At the r²SCAN+rVV10 level, C$_{26}$H$_{24}$N$_{2}$O$_{10}$S$_{2}$Zn [P$\bar{1}$, #2] shows a heat of formation of -0.35 eV per atom.

According to r²SCAN+rVV10, C$_{6}$H$_{10}$S [C2/c, #15] has a heat of formation of -0.02 eV per atom.